## bare NiSi(010), in the setting Pnma, whose b is the shortest axis, surface Ni atom (bonded to 4 Si, and to Hf of the adsorbate; 0.1 Å below the adsorbate-free surface's top heavy atom) beside intact adsorbed Hf(NMe2)4, coverage 0.44 per nm²
r²SCAN ΔSCF on r²SCAN+rVV10 geometries results
remark: its lab check passed, but had no case like this; the thin slab distorts; the surface is metastable, as it has a lower form; partly dissociated, with a bond stretched by over 18%; its calibration, in a metal, may not carry over
core-level Ni 2p3/2 binding energy (from the Fermi level, calibrated to one measured line): 853.08 eV